Calculated properties

Li-Mg-Pd-Sn compound LiMgPdSn [F-43m], r2SCAN-optimized geometry | r2SCAN with spin–orbit coupling + Boltzmann transport with a constant relaxation time (remark: the same calculation in r2SCAN missed its lab check on Hall coefficients for a constant mean free path) | ordinary Hall coefficient for ωcτ ≪ 1 at 295 K (RH < 0 for electrons): 2.05 ×10⁻¹⁰ m³/C